DFT results

* reaction SiCl2I* → SiCl2* + I* on Si-terminated ZrSi2(021) (axes c < a < b): harmonic transition-state theory on r2SCAN+rVV10//rev-vdW-DF2 (remark: the same calculation in rev-vdW-DF2 missed its lab check on barriers) log10 k$_{fwd}$ (s⁻¹) at 200 °C 10.9, log10 k$_{fwd}$ (s⁻¹) at 300 °C 11.2, log10 k$_{fwd}$ (s⁻¹) at 400 °C 11.4, log10(k$_{rev}$/s⁻¹) at 300 °C, per site at unit coverages 2.3
* the reaction HN(CH3)2* → CH3NHCH2* + H* on W(110): harmonic transition-state theory on optB88-vdW//rev-vdW-DF2 (remark: the same calculation in rev-vdW-DF2 missed its lab check on barriers) log10 k$_{fwd}$ (s⁻¹) at 200 °C 6.4, log10 k$_{fwd}$ (s⁻¹) at 300 °C 7.5, log10 k$_{fwd}$ (s⁻¹) at 400 °C 8.2, log10(k$_{rev}$/s⁻¹) at 300 °C, per site at unit coverages 1.4, log10 γ at 300 °C, γ = reaction probability per gas-surface collision 0.0
* reaction Me-amd* → CH3NC(CH2)NCH3* + H* on Si-terminated MnP-type RhSi(011) (axes b < a < c), Me-amd: N,N'-dimethylacetamidinate: harmonic transition-state theory on r2SCAN+rVV10//rev-vdW-DF2 (remark: the same calculation in rev-vdW-DF2 missed its lab check on barriers) log10 k$_{fwd}$ (s⁻¹) at 200 °C 1.2, log10 k$_{fwd}$ (s⁻¹) at 300 °C 3.2, log10 k$_{fwd}$ (s⁻¹) at 400 °C 4.6, log10(k$_{rev}$/s⁻¹) at 300 °C, per site at unit coverages 8.0
* reaction AlF* + H* → Al* + HF* on Al-terminated γ-TiAl(110): harmonic transition-state theory on optB88-vdW//rev-vdW-DF2 (remark: the same calculation in rev-vdW-DF2 missed its lab check on barriers; the saddle has no imaginary mode on a rigid slab) log10 of the forward rate constant in s⁻¹ at 200 °C, per site at unit coverages -16.4, log10 of the forward rate constant in s⁻¹ at 300 °C, per site at unit coverages -11.1, log10 of the forward rate constant in s⁻¹ at 400 °C, per site at unit coverages -7.4, log10(k$_{rev}$/s⁻¹) at 300 °C, per site at unit coverages 10.9
* TaI$_3$* → TaI$_2$* + I* on the N-terminated ε-TaN(10$\bar{1}$1) surface: harmonic transition-state theory on rev-vdW-DF2 (remark: this method missed its lab check on barriers) log10 k$_{fwd}$ (s⁻¹) at 200 °C 12.0, log10 k$_{fwd}$ (s⁻¹) at 300 °C 12.0, log10 k$_{fwd}$ (s⁻¹) at 400 °C 12.1, log10(k$_{rev}$/s⁻¹) at 300 °C, per site at unit coverages 10.4
* the reaction CNH2* → CNH* + H* on Si-terminated tetragonal MoSi2(112): harmonic transition-state theory on optB88-vdW//rev-vdW-DF2 (remark: the same calculation in rev-vdW-DF2 missed its lab check on barriers) log10 k$_{fwd}$ (s⁻¹) at 200 °C 1.7, log10 k$_{fwd}$ (s⁻¹) at 300 °C 3.7, log10 k$_{fwd}$ (s⁻¹) at 400 °C 5.1, log10(k$_{rev}$/s⁻¹) at 300 °C, per site at unit coverages 2.0
* NBN* → BN* + N* on Ru(0001): harmonic transition-state theory on rev-vdW-DF2 (remark: this method missed its lab check on barriers) log10 k$_{fwd}$ (s⁻¹) at 200 °C 0.4, log10 k$_{fwd}$ (s⁻¹) at 300 °C 2.6, log10 k$_{fwd}$ (s⁻¹) at 400 °C 4.2, log10(k$_{rev}$/s⁻¹) at 300 °C, per site at unit coverages -0.8
* the reaction Al(Me-amd)(CH3)2* → Al(CH3)2* + Me-amd* on Cu(111), Me-amd: N,N'-dimethylacetamidinate: harmonic transition-state theory on r2SCAN+rVV10//rev-vdW-DF2 (remark: the same calculation in rev-vdW-DF2 missed its lab check on barriers) log10 k$_{fwd}$ (s⁻¹) at 200 °C 8.2, log10 k$_{fwd}$ (s⁻¹) at 300 °C 9.3, log10 k$_{fwd}$ (s⁻¹) at 400 °C 10.0, log10(k$_{rev}$/s⁻¹) at 300 °C, per site at unit coverages 11.5, log10 γ at 300 °C, γ = reaction probability per gas-surface collision -0.1
* dissociation of Ta(cyclo[CCHCHCHCH])* into Ta* and cyclo[CCHCHCHCH]* on the Al-terminated Al$_3$Ta(110) surface: harmonic transition-state theory on rev-vdW-DF2 (remark: this method missed its lab check on barriers; only an estimate, as no saddle converged) log10 k$_{fwd}$ (s⁻¹) at 200 °C -13.7, log10 k$_{fwd}$ (s⁻¹) at 300 °C -9.0, log10 k$_{fwd}$ (s⁻¹) at 400 °C -5.6, log10(k$_{rev}$/s⁻¹) at 300 °C, per site at unit coverages 9.4
* the reaction N(CH3)2* + HCOOH* → HN(CH3)2* + HCOO* on Mo(111): harmonic transition-state theory on rev-vdW-DF2 (remark: this method missed its lab check on barriers) log10 of the forward rate constant in s⁻¹ at 200 °C, per site at unit coverages 9.0, log10 of the forward rate constant in s⁻¹ at 300 °C, per site at unit coverages 9.6, log10 of the forward rate constant in s⁻¹ at 400 °C, per site at unit coverages 10.0, log10(k$_{rev}$/s⁻¹) at 300 °C, per site at unit coverages 6.0
* the reaction COH* → OH* + C* on Al/Ni-terminated NiAl(110): harmonic transition-state theory on RPBE//rev-vdW-DF2 log10 k$_{fwd}$ (s⁻¹) at 200 °C 7.4, log10 k$_{fwd}$ (s⁻¹) at 300 °C 8.3, log10 k$_{fwd}$ (s⁻¹) at 400 °C 8.9, log10(k$_{rev}$/s⁻¹) at 300 °C, per site at unit coverages 2.5
* reaction of adsorbed MoO(NH$_2$)Cl$_2$ with adsorbed H to produce adsorbed MoO(NH$_2$)Cl and HCl on the Mo/N-terminated (001) surface of β-Mo$_2$N: harmonic transition-state theory on RPBE//rev-vdW-DF2 (remark: the program warned about an electronic state; only an estimate, as no saddle converged) log10 of the forward rate constant in s⁻¹ at 200 °C, per site at unit coverages -12.8, log10 of the forward rate constant in s⁻¹ at 300 °C, per site at unit coverages -7.9, log10 of the forward rate constant in s⁻¹ at 400 °C, per site at unit coverages -4.6, log10(k$_{rev}$/s⁻¹) at 300 °C, per site at unit coverages 8.8
* reaction Ti(N(CH3)2)2(NH)* + H* → Ti(N(CH3)2)(NH)* + HN(CH3)2* on N/Ti-terminated TiN(100): harmonic transition-state theory on rev-vdW-DF2 (remark: this method missed its lab check on barriers; the saddle is only one stage's, and another may be higher; DFT didn't follow the whole path) log10 of the forward rate constant in s⁻¹ at 200 °C, per site at unit coverages -3.7, log10 of the forward rate constant in s⁻¹ at 300 °C, per site at unit coverages -0.6, log10 of the forward rate constant in s⁻¹ at 400 °C, per site at unit coverages 1.6, log10(k$_{rev}$/s⁻¹) at 300 °C, per site at unit coverages 6.2
* (CH$_3$)$_3$CNH$_2$* → CH$_3$C(CH$_2$)(CH$_3$)NH$_2$* + H* on Ir(111): harmonic transition-state theory on rev-vdW-DF2 (remark: this method missed its lab check on barriers) log10 k$_{fwd}$ (s⁻¹) at 200 °C 7.0, log10 k$_{fwd}$ (s⁻¹) at 300 °C 8.0, log10 k$_{fwd}$ (s⁻¹) at 400 °C 8.7, log10(k$_{rev}$/s⁻¹) at 300 °C, per site at unit coverages 5.6, log10 γ at 300 °C, γ = reaction probability per gas-surface collision 0.0
* the reaction CH3CHCHC* → CH3CCHC* + H* on Al-terminated θ-CuAl2(001): harmonic transition-state theory on rev-vdW-DF2 (remark: this method missed its lab check on barriers) log10 k$_{fwd}$ (s⁻¹) at 200 °C 1.0, log10 k$_{fwd}$ (s⁻¹) at 300 °C 3.1, log10 k$_{fwd}$ (s⁻¹) at 400 °C 4.6
* Si$_3$H$_8$* dissociation to SiH$_3$SiH$_2$SiH$_2$* and H* on the Ni/Si-terminated NiSi(111) surface with 2.6 preadsorbed Si atoms per nm², 1.16 nm² cell: harmonic transition-state theory on optB88-vdW//rev-vdW-DF2 (remark: the same calculation in rev-vdW-DF2 missed its lab check on clean surfaces' barriers) log10 k$_{fwd}$ (s⁻¹) at 200 °C 6.5, log10 k$_{fwd}$ (s⁻¹) at 300 °C 7.3, log10 k$_{fwd}$ (s⁻¹) at 400 °C 7.9, log10(k$_{rev}$/s⁻¹) at 300 °C, per site at unit coverages 1.4, log10 γ at 300 °C, γ = reaction probability per gas-surface collision -3.8
* the reaction CH3N(CH3)CH2CN(CH2)CH3* → CH3N(CH3)CH2CN(CH)CH3* + H* on Al/Co-terminated CoAl(110): harmonic transition-state theory on optB88-vdW//rev-vdW-DF2 (remark: the same calculation in rev-vdW-DF2 missed its lab check on barriers) log10 k$_{fwd}$ (s⁻¹) at 200 °C 10.2, log10 k$_{fwd}$ (s⁻¹) at 300 °C 10.7, log10 k$_{fwd}$ (s⁻¹) at 400 °C 11.1, log10(k$_{rev}$/s⁻¹) at 300 °C, per site at unit coverages 5.9
* the reaction CH3CH(CH)NC(CH3)O* + O* → CH3CH(C)NC(CH3)O* + OH* on Co(0001): harmonic transition-state theory on r2SCAN+rVV10//rev-vdW-DF2 (remark: the same calculation in rev-vdW-DF2 missed its lab check on barriers; its magnetic state may differ from rev-vdW-DF2's) log10 of the forward rate constant in s⁻¹ at 200 °C, per site at unit coverages -0.7, log10 of the forward rate constant in s⁻¹ at 300 °C, per site at unit coverages 1.8, log10 of the forward rate constant in s⁻¹ at 400 °C, per site at unit coverages 3.5, log10(k$_{rev}$/s⁻¹) at 300 °C, per site at unit coverages 3.3
* the reaction BC* → B* + C* on Al-terminated RuAl(100): harmonic transition-state theory on optB88-vdW//rev-vdW-DF2 (remark: the same calculation in rev-vdW-DF2 missed its lab check on barriers) log10 k$_{fwd}$ (s⁻¹) at 200 °C -10.0, log10 k$_{fwd}$ (s⁻¹) at 300 °C -6.0, log10 k$_{fwd}$ (s⁻¹) at 400 °C -3.2, log10(k$_{rev}$/s⁻¹) at 300 °C, per site at unit coverages 7.0
* the reaction TiI4* + Si* → TiI3* + SiI* on Si-terminated C54-TiSi2(111): harmonic transition-state theory on rev-vdW-DF2 (remark: this method missed its lab check on barriers; the surface itself rearranges) log10 of the forward rate constant in s⁻¹ at 200 °C, per site at unit coverages 11.2, log10 of the forward rate constant in s⁻¹ at 300 °C, per site at unit coverages 11.4, log10 of the forward rate constant in s⁻¹ at 400 °C, per site at unit coverages 11.5
* H atom transfer from adsorbed SiHI$_2$ to the Si-terminated CoSi$_2$(111) surface, leaving SiI$_2$*: harmonic transition-state theory on rev-vdW-DF2 (remark: this method missed its lab check on barriers) log10 k$_{fwd}$ (s⁻¹) at 200 °C 9.7, log10 k$_{fwd}$ (s⁻¹) at 300 °C 10.3, log10 k$_{fwd}$ (s⁻¹) at 400 °C 10.7, log10(k$_{rev}$/s⁻¹) at 300 °C, per site at unit coverages 8.3
* RhH(PF$_3$)$_2$* + H* -> Rh(PF$_3$)$_2$* + H$_2$* on Al/Rh-terminated RhAl (110): harmonic transition-state theory on r2SCAN+rVV10//rev-vdW-DF2 (remark: the same calculation in rev-vdW-DF2 missed its lab check on barriers; a much lower path may exist; only an estimate, as no saddle converged) log10 of the forward rate constant in s⁻¹ at 200 °C, per site at unit coverages -6.5, log10 of the forward rate constant in s⁻¹ at 300 °C, per site at unit coverages -3.2, log10 of the forward rate constant in s⁻¹ at 400 °C, per site at unit coverages -0.9, log10(k$_{rev}$/s⁻¹) at 300 °C, per site at unit coverages -1.4
* dissociation of adsorbed SiF$_4$ into adsorbed SiF$_3$ and an adsorbed F atom on Si-terminated PtSi(011) (axes b < a < c): harmonic transition-state theory on rev-vdW-DF2 (remark: this method missed its lab check on barriers) log10 k$_{fwd}$ (s⁻¹) at 200 °C 3.1, log10 k$_{fwd}$ (s⁻¹) at 300 °C 4.6, log10 k$_{fwd}$ (s⁻¹) at 400 °C 5.6, log10(k$_{rev}$/s⁻¹) at 300 °C, per site at unit coverages -4.6, log10 γ at 300 °C, γ = reaction probability per gas-surface collision -8.7
* cleavage of iodine from surface-bound SiBr$_3$I, with SiBr$_3$ and I both staying adsorbed, on tetragonal WSi$_2$(112) terminated by silicon: harmonic transition-state theory on rev-vdW-DF2 (remark: this method missed its lab check on barriers; an adsorbate has partly split) log10 k$_{fwd}$ (s⁻¹) at 200 °C 8.6, log10 k$_{fwd}$ (s⁻¹) at 300 °C 9.3, log10 k$_{fwd}$ (s⁻¹) at 400 °C 9.7